We ran HSE06+D3(BJ) on C4H5NO4S [P-1] and found that its E_f is -0.52 eV/atom.
When Ga2BiAg3Se6 [I-4, no. 82] is calculated with r²SCAN+D3(BJ) (remark: doubtful: it includes the strain energy of another functional's geometry), the E_f is -0.38 eV/atom.
We ran HSE06 hybrid DFT on TaHf5 [P-62m, no. 189] and found that its calculated band-gap energy is 0.00 eV.
When Fe2Pd7 [P-31m] is calculated with EAM (force field), the bulk modulus B is 194 GPa.
We ran DFT (PBEsol) on MgPb3Hg2Te6 [C2] and found that its E_f is -0.19 eV/atom.
We ran r²SCAN+D3(BJ) on C6H6N2O2Te [P-1, no. 2] (under biaxial strain of -1% in the (001) plane) and found that its atomic volume is 11.3 A^3/atom.
We ran DFT-LDA on Y4AuAl3 [Pmm2] (remark: doubtful: it includes the strain energy of another functional's geometry) and found that its E_f is -0.52 eV/atom.
We ran MVS on tetragonal beta-Bi2O3 ((001)-plane biaxial strain: +1%, cell clamped out of plane) and found that its calculated band-gap energy is 2.36 eV. When unstrained Bi2O3 (β, tetragonal, P-421c) is measured, the band gap is 2.58 eV.